Formula & Space group & System & Theory & Result \\
\hline
In3Al2P4As (100) & Imm2 & 8.1 Å thick layer & HSE & electron affinity 3.87 eV \\
Hf2IrSi2 & P4/mbm & (100) surface, 9.3 Å film & HSE & theoretical VBM–CBM gap 0.00 eV \\